Simulation summary

PbSe<sub>2</sub> (Pa-3, no. 205), biaxially strained by +1.2% in the (111) plane by r2SCAN meta-GGA (remark: without LO-TO splitting) -> highest Γ-point phonon frequency 270 cm^-1